At the rVV10 level, neutral antisite Ti on the Zr sublattice in ZrTiSe4 [C2/m] (36-atom cell) shows a D(E) averaged from about 0.4 eV below to about 0.4 eV above EF of 0.326 states/eV per atom.
At the r²SCAN+D4 level, N substituting for S (site 5 of 7) in Cd2Zn5S7 [R3m] (1 in 21) shows a substitution energy E_sub of 3.81 eV.